Within dielectric-dependent PBE0, amorphous Al2Hf2O7 on GaN (remark: a learned potential made the glass) is found to have a calculated insulator band gap of 6.64 eV. the amorphous SixZr1−xO2 (x = 0.9)/4H-SiC insulator-semiconductor interface was studied in dielectric-dependent PBE0 (remark: a learned potential made the glass), where its calculated insulator band gap equals 9.39 eV. Within dielectric-dependent PBE0, the amorphous Ca0.6Ta0.4O1.6/GaN insulator-semiconductor interface (remark: a learned potential made the glass) is found to have a calculated insulator band gap of 6.44 eV. the amorphous SiO1.22N0.52/4H-SiC insulator-semiconductor interface was studied in dielectric-dependent PBE0 (remark: a learned potential made the glass), where its calculated insulator band gap equals 6.58 eV. the amorphous P0.8In0.2O2.3/GaN insulator-semiconductor interface was studied in dielectric-dependent PBE0 (remark: a learned potential made the glass), where its calculated insulator band gap equals 7.97 eV. the amorphous La0.9Ti0.1O1.55/GaN insulator-semiconductor interface was studied in dielectric-dependent PBE0 (remark: a learned potential made the glass), where its calculated insulator band gap equals 5.12 eV. Within dielectric-dependent PBE0, amorphous La0.8Ti0.2O1.6 on GaN (remark: a learned potential made the glass) is found to have a calculated insulator band gap of 5.46 eV. Within dielectric-dependent PBE0, the amorphous Mg0.7Sc0.3O1.15/GaN insulator-semiconductor interface (remark: a learned potential made the glass) is found to have a calculated insulator band gap of 5.81 eV. Within dielectric-dependent PBE0, the amorphous Al0.5Sc0.5O1.09N0.27/4H-SiC insulator-semiconductor interface (remark: a learned potential made the glass) is found to have a calculated insulator band gap of 5.04 eV. the amorphous Al0.7In0.3O1.5/GaN insulator-semiconductor interface was studied in dielectric-dependent PBE0 (remark: a learned potential made the glass), where its calculated insulator band gap equals 5.08 eV. Within dielectric-dependent PBE0, the amorphous P2Sr2O7/4H-SiC insulator-semiconductor interface (remark: a learned potential made the glass) is found to have a calculated insulator band gap of 8.24 eV. the amorphous Zr0.8Sc0.2O1.9/4H-SiC insulator-semiconductor interface was studied in dielectric-dependent PBE0 (remark: a learned potential made the glass), where its calculated insulator band gap equals 5.72 eV. the amorphous Mg0.6Al0.4O1.2/4H-SiC insulator-semiconductor interface was studied in dielectric-dependent PBE0 (remark: a learned potential made the glass), where its calculated insulator band gap equals 6.40 eV. Within dielectric-dependent PBE0, the amorphous AlO0.33N0.78/GaN insulator-semiconductor interface (remark: a learned potential made the glass) is found to have a calculated insulator band gap of 4.36 eV. Within dielectric-dependent PBE0, the amorphous Hf0.5Si0.5O1.45N0.36/GaN insulator-semiconductor interface (remark: a learned potential made the glass) is found to have a calculated insulator band gap of 5.80 eV. Within dielectric-dependent PBE0, amorphous Sr0.9Zr0.1O1.1 on 4H-SiC (remark: a learned potential made the glass) is found to have a calculated insulator band gap of 4.45 eV.